Computed values

We ran HSE on silver thiogallate (P4̄m2) (on the lattice of AgGaSe2) and found that its calculated band gap Eg is 1.4 eV. As measured, unstrained AgGaS2 (chalcopyrite, I-42d) has a band gap of 2.75 eV.

We ran EAM (force field) on Co₆MoTi (P6̄m2) (at 4 GPa) and found that its atomic volume is 12 Å³/atom.